Relaxed structures from a DFT study of Cd on Ga's site next to interstitial F in GaN (P63mc)

They can include metastable forms and reference structures, such as a clean host or a free molecule. Learned potentials proposed many of the starting structures, and made any amorphous part.

A periodic cell (CdFGa149N150), relaxed in DD-r2SCAN (18.4% exact exchange):
301
Lattice="15.8551 0 0 -7.9275 13.7309 0 0 0 15.4707" pbc="T T T"
Ga 3.164 1.838 0.003
Ga 6.34 1.834 0.001
Ga 9.513 1.835 0
Ga 12.683 1.831 0.001
Ga 7.925 4.578 0
Ga 11.095 4.574 0
Ga -3.174 7.307 0.037
Ga 9.509 7.323 0.001
Ga -4.789 10.079 0.045
Ga 7.918 10.072 0.003
Ga -6.352 12.821 0
Ga -3.196 12.839 0.045
Ga 0.012 12.826 0.037
Ga -0.004 7.29 0.086
Ga -1.604 10.08 0.059
Ga 1.612 10.089 0.086
N -0.003 1.83 1.942
N 3.166 1.833 1.946
N 6.34 1.835 1.945
N 9.513 1.834 1.944
N 12.684 1.831 1.945
N -1.591 4.567 1.942
N 1.587 4.569 1.941
N 4.756 4.577 1.942
N 7.926 4.577 1.945
N 11.095 4.575 1.944
N 3.171 7.323 1.939
N 6.342 7.323 1.942
N 9.508 7.323 1.945
N 4.764 10.072 1.941
N 7.923 10.072 1.946
N -6.351 12.82 1.944
N 3.177 12.825 1.942
N 6.341 12.818 1.942
N -3.176 7.317 1.976
N -0.002 7.285 2.022
N -4.776 10.076 1.98
N -1.616 10.087 2.012
N 1.618 10.09 2.022
N -3.186 12.829 1.98
N 0.003 12.823 1.976
Ga 1.58 0.919 2.578
Ga 4.752 0.931 2.586
Ga 7.927 0.928 2.582
Ga 11.1 0.92 2.577
Ga 14.268 0.916 2.577
Ga -0.001 3.66 2.574
Ga 3.171 3.662 2.576
Ga 6.341 3.665 2.578
Ga 9.511 3.663 2.579
Ga 12.68 3.658 2.577
Ga -1.596 6.386 2.6
Ga 1.601 6.392 2.591
Ga 4.757 6.407 2.572
Ga 7.924 6.407 2.578
Ga 11.087 6.402 2.582
Ga 3.192 9.148 2.591
Ga 9.497 9.15 2.586
Ga -3.186 9.154 2.602
Ga -0.002 9.155 2.557
Ga 6.342 9.154 2.576
Ga -4.773 11.909 2.592
Ga -1.593 11.913 2.602
Ga 1.599 11.92 2.6
Ga 4.757 11.902 2.574
Ga 7.922 11.902 2.578
N 1.584 0.917 4.523
N 4.755 0.928 4.526
N 7.927 0.93 4.522
N 11.099 0.92 4.522
N 14.269 0.916 4.522
N 0 3.658 4.519
N 3.174 3.66 4.52
N 6.343 3.663 4.522
N 9.511 3.662 4.523
N 12.68 3.659 4.522
N -1.596 6.391 4.532
N 1.603 6.394 4.526
N 4.763 6.404 4.517
N 7.926 6.406 4.522
N 11.085 6.4 4.522
N 3.191 9.145 4.526
N 9.501 9.148 4.526
N 0.001 9.153 4.53
N 6.345 9.152 4.52
N -4.768 11.907 4.528
N 1.595 11.917 4.532
N 4.759 11.901 4.519
N 7.925 11.901 4.523
N -3.181 9.151 4.552
N -1.588 11.909 4.552
Ga -3.181 7.304 5.14
Ga 0.005 7.303 5.116
Ga -4.777 10.076 5.142
Ga 1.605 10.075 5.116
Ga -3.187 12.83 5.142
Ga 0.011 12.833 5.14
Ga -0.002 1.83 5.157
Ga 3.167 1.834 5.158
Ga 6.342 1.837 5.16
Ga 9.515 1.835 5.158
Ga 12.684 1.831 5.156
Ga -1.587 4.563 5.159
Ga 1.588 4.567 5.155
Ga 4.757 4.577 5.154
Ga 7.927 4.577 5.157
Ga 11.096 4.572 5.158
Ga 3.182 7.317 5.154
Ga 6.342 7.322 5.154
Ga 9.507 7.32 5.16
Ga -1.584 10.068 5.15
Ga 4.766 10.072 5.155
Ga 7.922 10.07 5.158
Ga -6.352 12.821 5.161
Ga 3.182 12.823 5.159
Ga 6.341 12.817 5.157
N -0.001 1.828 7.101
N 3.167 1.831 7.101
N 6.343 1.832 7.104
N 9.517 1.834 7.102
N 12.685 1.83 7.1
N -1.586 4.564 7.098
N 1.588 4.56 7.095
N 4.759 4.575 7.099
N 7.928 4.576 7.102
N 11.097 4.571 7.102
N -3.181 7.295 7.076
N 0.008 7.28 7.052
N 3.18 7.317 7.091
N 6.345 7.322 7.099
N 9.512 7.322 7.104
N -4.786 10.081 7.081
N -1.584 10.068 7.142
N 1.626 10.083 7.052
N 4.772 10.075 7.095
N 7.925 10.072 7.101
N -6.347 12.818 7.105
N -3.196 12.835 7.081
N 0.019 12.838 7.076
N 3.182 12.822 7.098
N 6.343 12.817 7.101
Ga -3.237 9.116 7.643
Ga 0.084 9.105 7.607
Ga -1.586 11.976 7.643
Ga 1.582 0.917 7.738
Ga 4.751 0.928 7.736
Ga 7.934 0.928 7.739
Ga 11.102 0.917 7.737
Ga 14.269 0.915 7.736
Ga 0.001 3.657 7.737
Ga 3.174 3.659 7.735
Ga 6.343 3.663 7.737
Ga 9.513 3.661 7.737
Ga 12.684 3.657 7.737
Ga -1.586 6.396 7.713
Ga 1.601 6.389 7.716
Ga 4.761 6.405 7.736
Ga 7.926 6.406 7.737
Ga 11.091 6.395 7.739
Ga 3.194 9.15 7.716
Ga 6.345 9.152 7.735
Ga 9.499 9.152 7.736
Ga -4.765 11.905 7.733
Ga 1.595 11.906 7.713
Ga 4.76 11.901 7.737
Ga 7.924 11.901 7.738
N 0.078 9.108 9.53
N -1.597 6.405 9.649
N 1.607 6.389 9.649
N -3.209 9.136 9.601
N 3.197 9.144 9.649
N -1.589 11.941 9.601
N 1.581 11.911 9.649
N 1.585 0.914 9.681
N 4.758 0.914 9.679
N 7.927 0.912 9.684
N 11.099 0.917 9.678
N 14.269 0.915 9.679
N -0.001 3.661 9.68
N 3.178 3.655 9.676
N 6.345 3.659 9.681
N 9.513 3.661 9.681
N 12.682 3.66 9.678
N 4.765 6.403 9.678
N 7.931 6.406 9.681
N 11.101 6.409 9.684
N 6.351 9.151 9.676
N 9.515 9.153 9.679
Ga -1.566 10.058 9.654
N -4.754 11.898 9.68
N 4.756 11.9 9.68
N 7.928 11.9 9.681
Ga -0.002 1.831 10.315
Ga 3.171 1.83 10.313
Ga 6.343 1.83 10.316
Ga 9.515 1.83 10.314
Ga 12.684 1.83 10.314
Ga -1.587 4.579 10.314
Ga 1.591 4.571 10.31
Ga 4.758 4.575 10.313
Ga 7.928 4.576 10.314
Ga 11.1 4.575 10.314
Ga -3.162 7.325 10.306
Ga 0.01 7.297 10.273
Ga 3.174 7.321 10.303
Ga 6.344 7.322 10.313
Ga 9.514 7.322 10.316
Ga -4.758 10.07 10.311
Ga 1.613 10.073 10.273
Ga 4.765 10.067 10.31
Ga 7.928 10.07 10.313
Ga -6.343 12.816 10.317
Ga -3.172 12.816 10.311
Ga 0.002 12.806 10.307
Ga 3.168 12.815 10.314
Ga 6.34 12.816 10.315
F -1.188 9.844 11.494
N 0.002 7.11 12.16
N 1.771 10.174 12.161
N -0.002 1.825 12.257
N 3.167 1.828 12.256
N 6.342 1.832 12.262
N 9.513 1.835 12.258
N 12.684 1.83 12.257
N -1.606 4.549 12.257
N 1.605 4.53 12.251
N 4.76 4.574 12.258
N 7.928 4.576 12.258
N 11.095 4.574 12.258
N -3.173 7.333 12.259
N 3.173 7.322 12.253
N 6.346 7.321 12.258
N 9.512 7.322 12.262
N -4.793 10.068 12.257
N 4.807 10.076 12.251
N 7.927 10.074 12.256
N -6.34 12.814 12.261
N -3.188 12.847 12.257
N -0.01 12.812 12.26
N 3.184 12.847 12.257
N 6.346 12.82 12.257
N -1.767 10.174 12.832
Ga 1.582 0.916 12.891
Ga 4.743 0.939 12.896
Ga 7.935 0.925 12.893
Ga 11.104 0.926 12.893
Ga 14.268 0.916 12.891
Ga -0.004 3.658 12.884
Ga 3.18 3.65 12.893
Ga 6.344 3.665 12.893
Ga 9.51 3.663 12.893
Ga 12.677 3.651 12.893
Ga -1.581 6.384 12.89
Ga 1.593 6.356 12.873
Ga 4.756 6.408 12.887
Ga 7.925 6.404 12.893
Ga 11.094 6.396 12.893
Ga 3.22 9.173 12.873
Ga 6.356 9.151 12.893
Ga 9.486 9.153 12.896
Ga -4.758 11.9 12.901
Ga 1.608 11.907 12.89
Ga 4.758 11.905 12.884
Ga 7.925 11.903 12.891
Ga -3.316 9.096 13.006
Ga -1.608 12.055 13.007
Cd 0.249 9.01 13.112
N 1.582 0.918 14.836
N 4.749 0.924 14.842
N 7.927 0.917 14.84
N 11.097 0.921 14.838
N 14.267 0.917 14.836
N -0.003 3.662 14.832
N 3.172 3.662 14.837
N 6.341 3.663 14.837
N 9.509 3.663 14.836
N 12.678 3.66 14.838
N -1.589 6.409 14.847
N 1.576 6.405 14.834
N 4.753 6.409 14.833
N 7.925 6.407 14.837
N 11.097 6.407 14.84
N 3.168 9.162 14.834
N 6.342 9.152 14.837
N 9.501 9.156 14.842
N -4.76 11.902 14.85
N 1.582 11.902 14.847
N 4.755 11.902 14.832
N 7.923 11.901 14.836
N -3.218 9.146 14.93
N -1.602 11.944 14.93
N 0.008 9.149 15.212
Ga -0.004 1.833 15.468
Ga -1.59 4.573 15.467
Ga 1.584 4.576 15.466
Ga 4.755 4.58 15.468
Ga 3.162 7.328 15.46
Ga 6.338 7.323 15.468
Ga 4.757 10.07 15.466
Ga 3.172 12.821 15.467
Ga 6.338 12.818 15.468

A periodic cell (CdFGa149N150, charge -1, net moment 1 μB), relaxed in DD-r2SCAN (18.4% exact exchange):
301
Lattice="15.8551 0 0 -7.9275 13.7309 0 0 0 15.4707" pbc="T T T"
Ga 6.371 1.842 -0.001
Ga 9.511 1.835 -0.001
Ga 3.255 1.866 0.001
Ga 4.804 4.614 0.028
Ga 7.94 4.583 0.001
Ga -1.65 4.672 0.022
Ga 3.182 7.338 0
Ga 6.348 7.329 0.002
Ga 9.509 7.323 0.002
Ga -3.197 7.358 0.005
Ga 7.912 10.05 0.001
Ga -4.756 10.053 0.006
Ga 4.748 10.06 0.001
Ga -6.359 12.675 0.069
N 3.183 1.833 1.947
N 6.352 1.836 1.947
N 9.516 1.834 1.946
N 12.691 1.83 1.939
N 7.935 4.581 1.948
N 11.097 4.58 1.946
N -0.002 7.328 1.943
N 3.177 7.329 1.949
N 6.347 7.327 1.949
N 9.512 7.325 1.948
N -1.588 10.072 1.945
N 1.585 10.072 1.944
N 4.756 10.067 1.948
N 7.925 10.066 1.948
N -3.172 12.817 1.944
N 0 12.818 1.943
N 3.17 12.816 1.94
N 6.339 12.811 1.944
N -1.602 4.594 1.971
N 1.59 4.588 1.95
N 4.778 4.59 1.972
N -3.18 7.333 1.952
N -4.758 10.066 1.95
N -6.346 12.789 1.986
N 0.022 1.826 2.141
Ga 1.607 0.907 2.607
Ga 4.766 0.919 2.579
Ga 7.934 0.917 2.578
Ga 11.105 0.917 2.571
Ga 14.272 0.91 2.6
Ga 0.002 3.68 2.597
Ga 3.174 3.671 2.57
Ga 6.353 3.665 2.587
Ga 9.517 3.664 2.58
Ga 12.684 3.66 2.58
Ga -1.59 6.42 2.586
Ga 1.587 6.414 2.575
Ga 4.76 6.417 2.588
Ga 7.929 6.409 2.583
Ga 11.098 6.409 2.581
Ga -3.171 9.157 2.585
Ga 0 9.155 2.574
Ga 3.169 9.156 2.579
Ga 6.34 9.153 2.583
Ga 9.51 9.153 2.583
Ga -4.747 11.892 2.595
Ga -1.584 11.902 2.575
Ga 1.586 11.902 2.574
Ga 4.754 11.9 2.575
Ga 7.911 11.893 2.598
N 4.766 0.915 4.523
N 7.931 0.914 4.522
N 11.096 0.915 4.518
N 14.256 0.906 4.547
N -0.001 3.681 4.547
N 3.174 3.663 4.521
N 6.349 3.662 4.529
N 9.513 3.663 4.524
N 12.68 3.661 4.527
N -1.589 6.418 4.53
N 1.587 6.416 4.522
N 4.758 6.414 4.53
N 7.928 6.409 4.527
N 11.097 6.409 4.526
N -3.171 9.156 4.528
N -0.001 9.157 4.52
N 3.169 9.156 4.524
N 6.341 9.153 4.527
N 9.513 9.153 4.527
N -4.75 11.894 4.533
N -1.583 11.9 4.52
N 1.584 11.9 4.52
N 4.752 11.896 4.521
N 7.923 11.895 4.537
N 1.608 0.903 4.553
Ga 0.004 1.832 5.134
Ga 3.181 1.834 5.161
Ga 6.349 1.832 5.156
Ga 9.515 1.831 5.154
Ga 12.679 1.831 5.159
Ga -1.589 4.583 5.159
Ga 1.589 4.584 5.156
Ga 4.759 4.578 5.152
Ga 7.93 4.578 5.162
Ga 11.099 4.577 5.158
Ga -3.173 7.326 5.161
Ga 0 7.326 5.156
Ga 3.171 7.326 5.158
Ga 6.342 7.323 5.163
Ga 9.513 7.322 5.161
Ga -4.756 10.066 5.163
Ga -1.584 10.071 5.157
Ga 1.584 10.071 5.155
Ga 4.754 10.068 5.157
Ga 7.926 10.065 5.162
Ga -6.339 12.809 5.165
Ga -3.167 12.815 5.156
Ga 0.001 12.816 5.155
Ga 3.169 12.816 5.152
Ga 6.335 12.81 5.164
N -0.002 1.829 7.087
N 3.179 1.832 7.101
N 6.348 1.833 7.097
N 9.512 1.832 7.098
N 12.675 1.833 7.098
N -1.591 4.581 7.1
N 1.589 4.582 7.097
N 4.761 4.579 7.094
N 7.928 4.578 7.104
N 11.095 4.579 7.1
N -3.174 7.325 7.103
N -0.002 7.326 7.098
N 3.172 7.324 7.1
N 6.342 7.322 7.105
N 9.512 7.322 7.104
N -4.757 10.065 7.104
N -1.586 10.069 7.101
N 1.584 10.069 7.099
N 4.755 10.066 7.1
N 7.926 10.062 7.103
N -6.342 12.807 7.104
N -3.168 12.811 7.096
N 0 12.815 7.099
N 3.167 12.814 7.095
N 6.337 12.806 7.101
Ga 1.584 0.916 7.721
Ga 4.765 0.912 7.725
Ga 7.929 0.915 7.734
Ga 11.095 0.914 7.732
Ga 14.265 0.913 7.715
Ga -0.001 3.661 7.721
Ga 3.174 3.666 7.726
Ga 6.341 3.663 7.736
Ga 9.513 3.661 7.737
Ga 12.682 3.663 7.731
Ga -1.586 6.409 7.735
Ga 1.584 6.411 7.731
Ga 4.755 6.405 7.737
Ga 7.927 6.407 7.739
Ga 11.098 6.407 7.738
Ga -3.171 9.153 7.738
Ga -0.001 9.153 7.736
Ga 3.169 9.152 7.735
Ga 6.339 9.152 7.738
Ga 9.512 9.152 7.739
Ga -4.754 11.898 7.733
Ga -1.584 11.899 7.736
Ga 1.584 11.899 7.734
Ga 4.75 11.896 7.732
Ga 7.925 11.895 7.729
N 14.249 0.903 9.648
N 1.586 0.913 9.66
N 4.775 0.905 9.657
N 7.93 0.913 9.675
N 11.089 0.91 9.671
N -0.003 3.663 9.658
N 3.175 3.666 9.658
N 6.341 3.662 9.678
N 9.511 3.662 9.679
N 12.678 3.663 9.668
N -1.588 6.412 9.674
N 1.583 6.417 9.666
N 4.755 6.405 9.679
N 7.927 6.407 9.682
N 11.096 6.408 9.68
N -3.172 9.154 9.68
N -0.002 9.154 9.679
N 3.167 9.152 9.677
N 6.339 9.15 9.68
N 9.512 9.152 9.681
N -4.752 11.896 9.672
N -1.584 11.897 9.678
N 1.582 11.897 9.678
N 4.745 11.891 9.671
N 7.923 11.89 9.666
Ga -0.02 1.824 10.282
Ga 3.189 1.831 10.275
Ga 6.345 1.831 10.31
Ga 9.512 1.83 10.312
Ga 12.676 1.832 10.296
Ga -1.586 4.576 10.307
Ga 1.587 4.58 10.3
Ga 4.749 4.573 10.324
Ga 7.925 4.576 10.316
Ga 11.099 4.576 10.316
Ga -3.171 7.322 10.314
Ga -0.001 7.32 10.315
Ga 3.168 7.32 10.314
Ga 6.338 7.319 10.316
Ga 9.512 7.322 10.317
Ga -4.758 10.069 10.314
Ga -1.586 10.068 10.315
Ga 1.584 10.067 10.314
Ga 4.752 10.065 10.313
Ga 7.924 10.067 10.315
Ga -6.346 12.81 10.29
Ga -3.17 12.814 10.311
Ga -0.001 12.815 10.313
Ga 3.168 12.814 10.312
Ga 6.336 12.806 10.293
N -0.066 1.791 12.19
N 3.238 1.815 12.184
N 12.653 1.838 12.23
N -1.604 4.588 12.234
N 1.598 4.614 12.214
N -6.347 12.788 12.224
N 6.328 12.778 12.227
N 6.361 1.834 12.252
N 9.51 1.833 12.253
N 4.754 4.574 12.264
N 7.927 4.579 12.258
N 11.093 4.581 12.258
N -3.178 7.329 12.254
N -0.006 7.328 12.258
N 3.176 7.329 12.254
N 6.341 7.32 12.258
N 9.51 7.323 12.26
N -4.76 10.066 12.256
N -1.587 10.069 12.258
N 1.583 10.069 12.257
N 4.751 10.06 12.254
N 7.924 10.061 12.258
N -3.169 12.805 12.256
N -0.001 12.815 12.257
N 3.166 12.813 12.255
Ga 1.615 0.921 12.803
Ga 14.231 0.888 12.841
Ga 4.775 0.913 12.873
Ga 7.933 0.916 12.89
Ga 11.093 0.917 12.889
Ga 3.143 3.64 12.917
Ga 0.011 3.674 12.901
Ga 6.337 3.664 12.894
Ga 9.513 3.663 12.889
Ga 12.69 3.662 12.886
Ga -1.591 6.405 12.895
Ga 1.586 6.411 12.886
Ga 4.752 6.401 12.894
Ga 7.925 6.407 12.892
Ga 11.098 6.409 12.892
Ga 6.337 9.15 12.888
Ga -3.174 9.155 12.889
Ga -0.003 9.152 12.893
Ga 3.168 9.151 12.892
Ga 9.51 9.153 12.891
Ga -4.765 11.901 12.885
Ga -1.586 11.897 12.892
Ga 1.584 11.898 12.891
Ga 4.75 11.889 12.889
Ga 7.922 11.9 12.88
F 1.509 2.602 13.826
N 14.116 0.808 14.744
N 1.942 0.611 14.766
N 4.814 0.917 14.825
N 7.937 0.915 14.835
N 11.07 0.914 14.833
N 6.367 3.671 14.841
N 9.513 3.664 14.835
N 12.667 3.669 14.837
N -0.085 3.995 14.806
N 4.773 6.431 14.841
N 7.929 6.412 14.838
N 11.09 6.415 14.839
N -1.632 6.493 14.835
N 1.608 6.462 14.832
N 6.335 9.15 14.835
N -3.178 9.175 14.833
N -0.003 9.167 14.837
N 3.169 9.162 14.836
N 9.508 9.152 14.84
N -4.74 11.871 14.837
N -1.584 11.903 14.837
N 1.58 11.9 14.835
N 4.732 11.868 14.833
N 7.906 11.872 14.835
N 3.257 3.725 14.898
Ga 12.667 1.824 15.452
Cd -0.051 1.921 15.464
Ga 1.585 4.621 15.458
Ga 11.092 4.579 15.468
Ga -0.003 7.329 15.46
Ga -1.586 10.074 15.469
Ga 1.584 10.071 15.467
Ga -3.168 12.822 15.466
Ga 0 12.818 15.467
Ga 3.167 12.815 15.461
Ga 6.311 12.796 15.461

A periodic cell (CdFGa149N150, charge -2), relaxed in DD-r2SCAN (18.4% exact exchange):
301
Lattice="15.8551 0 0 -7.9275 13.7309 0 0 0 15.4707" pbc="T T T"
Ga 9.502 1.833 0.001
Ga -1.637 4.645 0.021
Ga 4.799 4.602 0.03
Ga 7.936 4.58 0.002
Ga 11.092 4.576 -0.001
Ga -3.189 7.345 0.004
Ga 6.349 7.33 0.002
Ga 9.509 7.321 0.002
Ga -4.747 10.044 0.004
Ga 4.752 10.06 0.001
Ga 7.923 10.065 -0.001
Ga -6.309 12.737 0.021
N 3.179 1.828 1.949
N 6.348 1.834 1.949
N 9.51 1.834 1.949
N 12.678 1.831 1.944
N 1.587 4.586 1.949
N 7.933 4.58 1.95
N 11.093 4.579 1.949
N -0.002 7.326 1.942
N 3.177 7.328 1.949
N 6.347 7.327 1.95
N 9.511 7.322 1.95
N -1.587 10.069 1.946
N 1.586 10.071 1.944
N 4.757 10.066 1.949
N 7.926 10.064 1.949
N -3.171 12.813 1.942
N 0.001 12.816 1.944
N 3.169 12.815 1.942
N 6.339 12.811 1.944
N -1.607 4.594 1.973
N 4.779 4.59 1.977
N -3.18 7.33 1.953
N -4.756 10.059 1.953
N -6.338 12.789 1.973
N 0.001 1.832 2.168
Ga 1.593 0.908 2.59
Ga 4.755 0.918 2.57
Ga 7.927 0.916 2.577
Ga 11.1 0.917 2.572
Ga 14.267 0.914 2.598
Ga -0.003 3.673 2.59
Ga 3.17 3.662 2.558
Ga 6.35 3.662 2.586
Ga 9.514 3.662 2.58
Ga 12.682 3.658 2.581
Ga -1.59 6.416 2.584
Ga 1.586 6.406 2.57
Ga 4.76 6.415 2.586
Ga 7.927 6.408 2.582
Ga 11.097 6.407 2.581
Ga -3.171 9.154 2.584
Ga 0 9.153 2.572
Ga 3.171 9.154 2.577
Ga 6.343 9.155 2.58
Ga 9.511 9.154 2.581
Ga -4.752 11.893 2.584
Ga -1.587 11.902 2.571
Ga 1.586 11.901 2.573
Ga 4.758 11.901 2.572
Ga 7.923 11.901 2.581
N 1.605 0.901 4.549
N 4.765 0.913 4.521
N 7.929 0.913 4.523
N 11.091 0.914 4.521
N -0.003 3.687 4.549
N 3.173 3.663 4.517
N 6.348 3.661 4.53
N 9.511 3.662 4.526
N 12.678 3.661 4.529
N -1.59 6.418 4.529
N 1.587 6.417 4.521
N 4.759 6.414 4.53
N 7.927 6.408 4.529
N 11.096 6.409 4.527
N -3.17 9.155 4.529
N 0 9.158 4.519
N 3.169 9.157 4.523
N 6.341 9.153 4.526
N 9.512 9.152 4.527
N -4.75 11.892 4.529
N -1.583 11.899 4.519
N 1.584 11.9 4.52
N 4.751 11.895 4.521
N 7.924 11.896 4.529
N 14.246 0.903 4.552
Ga 0 1.832 5.12
Ga 4.755 4.577 5.148
Ga 3.176 1.831 5.152
Ga 6.344 1.83 5.154
Ga 9.511 1.83 5.155
Ga 12.676 1.83 5.161
Ga -1.589 4.583 5.158
Ga 1.588 4.582 5.152
Ga 7.928 4.577 5.162
Ga 11.097 4.577 5.159
Ga -3.173 7.325 5.161
Ga 0 7.326 5.151
Ga 3.171 7.326 5.154
Ga 6.342 7.324 5.162
Ga 9.512 7.323 5.161
Ga -4.756 10.067 5.161
Ga -1.585 10.07 5.156
Ga 1.584 10.07 5.154
Ga 4.755 10.069 5.155
Ga 7.926 10.069 5.159
Ga -6.339 12.81 5.158
Ga -3.169 12.815 5.151
Ga 0 12.815 5.154
Ga 3.17 12.815 5.152
Ga 6.337 12.81 5.161
N -0.003 1.829 7.079
N 3.178 1.831 7.094
N 6.347 1.832 7.095
N 9.51 1.832 7.099
N 12.673 1.834 7.1
N -1.594 4.583 7.1
N 1.589 4.584 7.094
N 4.761 4.58 7.092
N 7.928 4.578 7.105
N 11.093 4.58 7.101
N -3.175 7.325 7.103
N -0.004 7.329 7.093
N 3.174 7.328 7.095
N 6.343 7.323 7.105
N 9.511 7.323 7.105
N -4.758 10.066 7.103
N -1.586 10.07 7.1
N 1.584 10.07 7.099
N 4.755 10.067 7.099
N 7.927 10.064 7.101
N -6.342 12.806 7.1
N -3.169 12.81 7.093
N 0 12.815 7.099
N 3.168 12.814 7.096
N 6.338 12.805 7.1
Ga 1.582 0.917 7.717
Ga 4.761 0.912 7.723
Ga 7.927 0.915 7.735
Ga 11.095 0.914 7.734
Ga 14.267 0.914 7.714
Ga -0.001 3.658 7.717
Ga 3.173 3.663 7.723
Ga 6.339 3.662 7.735
Ga 9.512 3.661 7.739
Ga 12.681 3.663 7.733
Ga -1.586 6.409 7.734
Ga 1.584 6.414 7.723
Ga 4.755 6.406 7.735
Ga 7.926 6.408 7.741
Ga 11.097 6.408 7.739
Ga -3.172 9.154 7.738
Ga -0.001 9.154 7.736
Ga 3.17 9.154 7.735
Ga 6.341 9.154 7.739
Ga 9.512 9.154 7.739
Ga -4.756 11.9 7.734
Ga -1.586 11.9 7.736
Ga 1.585 11.9 7.736
Ga 4.753 11.898 7.734
Ga 7.927 11.898 7.733
N 14.25 0.905 9.646
N 1.584 0.913 9.652
N 4.775 0.904 9.651
N 7.929 0.914 9.676
N 11.088 0.911 9.672
N -0.003 3.662 9.652
N 3.175 3.665 9.652
N 6.34 3.662 9.677
N 9.511 3.662 9.68
N 12.678 3.664 9.668
N -1.587 6.413 9.672
N 1.584 6.43 9.651
N 4.755 6.407 9.677
N 7.926 6.408 9.683
N 11.096 6.408 9.681
N -3.172 9.154 9.679
N -0.002 9.158 9.677
N 3.17 9.157 9.676
N 6.341 9.152 9.68
N 9.512 9.152 9.681
N -4.753 11.897 9.672
N -1.584 11.898 9.677
N 1.583 11.899 9.678
N 4.747 11.894 9.672
N 7.926 11.894 9.668
Ga -0.015 1.822 10.297
Ga 3.183 1.825 10.283
Ga 6.34 1.829 10.313
Ga 9.511 1.83 10.315
Ga 12.679 1.831 10.3
Ga -1.583 4.574 10.307
Ga 1.586 4.591 10.283
Ga 4.746 4.572 10.323
Ga 7.923 4.575 10.318
Ga 11.1 4.576 10.318
Ga -3.17 7.322 10.316
Ga 0 7.323 10.314
Ga 3.168 7.323 10.313
Ga 6.337 7.321 10.318
Ga 9.512 7.323 10.319
Ga -4.758 10.072 10.316
Ga -1.586 10.069 10.316
Ga 1.585 10.069 10.315
Ga 4.754 10.069 10.315
Ga 7.927 10.072 10.318
Ga -6.344 12.82 10.307
Ga -3.172 12.816 10.314
Ga -0.002 12.816 10.315
Ga 3.17 12.816 10.316
Ga 6.34 12.812 10.3
N -0.075 1.788 12.195
N 3.248 1.802 12.178
N 12.647 1.839 12.23
N -1.607 4.591 12.232
N 1.598 4.659 12.178
N -6.341 12.791 12.232
N 6.331 12.78 12.23
N 6.362 1.833 12.252
N 9.508 1.832 12.255
N 4.76 4.579 12.259
N 7.927 4.578 12.259
N 11.092 4.58 12.259
N -3.178 7.327 12.255
N -0.01 7.338 12.255
N 3.182 7.34 12.252
N 6.342 7.323 12.259
N 9.511 7.322 12.261
N -4.757 10.063 12.255
N -1.587 10.069 12.258
N 1.585 10.071 12.258
N 4.755 10.065 12.255
N 7.926 10.063 12.259
N -3.164 12.8 12.255
N 0.001 12.815 12.258
N 3.168 12.814 12.258
Ga 1.608 0.925 12.896
Ga 4.769 0.911 12.881
Ga 7.93 0.917 12.894
Ga 11.093 0.919 12.895
Ga 14.232 0.894 12.858
Ga 3.139 3.644 12.905
Ga 0.019 3.677 12.896
Ga 6.334 3.662 12.896
Ga 9.512 3.662 12.892
Ga 12.692 3.661 12.889
Ga -1.589 6.403 12.897
Ga 1.587 6.422 12.881
Ga 4.752 6.401 12.896
Ga 7.925 6.407 12.893
Ga 11.099 6.408 12.894
Ga -3.173 9.153 12.892
Ga -0.003 9.156 12.895
Ga 3.173 9.156 12.894
Ga 6.341 9.153 12.892
Ga 9.512 9.155 12.894
Ga -4.763 11.901 12.897
Ga -1.586 11.897 12.895
Ga 1.586 11.901 12.894
Ga 4.757 11.894 12.895
Ga 7.93 11.908 12.889
F 1.566 2.736 13.678
N 1.798 0.697 14.811
N 14.085 0.81 14.75
N 4.806 0.912 14.828
N 7.931 0.914 14.838
N 11.057 0.915 14.837
N 6.368 3.668 14.842
N 9.51 3.663 14.837
N 12.661 3.668 14.838
N -0.083 3.956 14.811
N 4.775 6.428 14.842
N 7.929 6.409 14.839
N 11.089 6.411 14.841
N -1.626 6.476 14.837
N 1.607 6.453 14.828
N 9.511 9.145 14.841
N -3.169 9.156 14.835
N 0.001 9.162 14.839
N 3.171 9.158 14.838
N 6.341 9.151 14.837
N -4.718 11.832 14.837
N -1.579 11.897 14.839
N 1.582 11.899 14.837
N 4.735 11.866 14.837
N 7.922 11.878 14.838
N 3.263 3.715 14.905
Cd 0.024 1.845 15.445
Ga 3.186 1.822 15.448
Ga 1.585 4.595 15.448
Ga 6.352 1.836 15.468
Ga 12.666 1.822 15.456
Ga -0.001 7.319 15.458
Ga 3.18 7.33 15.468
Ga -1.586 10.07 15.467
Ga 1.586 10.069 15.467
Ga -3.176 12.817 15.458
Ga 0 12.817 15.467
Ga 3.172 12.817 15.461
Ga 6.325 12.805 15.456
